{"formula": "otherwise hydrogen-terminated Si(110) surface", "case": "band of the Ge-Si stretch of SiH3 bonded to Ge (mixed with the motion of the slab's own bonds; one mode per cell) at the reacting site before the step SiH3* → SiH* + H2(g) (at two bonded surface atoms (Ge-SiH3 and Ge-H)), in-plane cell area of 1.3 nm²", "xc": "rev-vdW-DF2", "remark": "not checked against measurements", "IR band intensity per simulation cell (electric field along the surface normal) [km/mol]": 0.0}
{"formula": "α-cristobalite SiO₂(101) slab bearing 4.9 single silanols (≡Si-OH) per square nanometer of surface", "case": "band of the C-C stretch of CH bonded to two C and Ru (the higher in wavenumber of 2 such; 2 modes per cell) at the reacting site after the step O-H* + RuCp2 → O-Ru(C5H5)* + CpH, in-plane cell area of 1.6 nm²", "xc": "PBEsol", "remark": "not checked against measurements; the product may have lower forms", "IR band intensity per simulation cell (electric field along the surface normal) [km/mol]": 0.4}